{"formula": "Mo3ReS8", "sg": "P-6m2", "xc": "PBE+D3(BJ)", "remark": "doubtful", "maximum spin magnetic moment on a single atom [μB]": 0.178}
{"formula": "La2AlNiO6", "sg": "P4/mmm", "case": "biaxial ε∥ = -1%, (001) plane", "xc": "PBEsol", "remark": "doubtful", "maximum spin magnetic moment on a single atom [μB]": 0.182}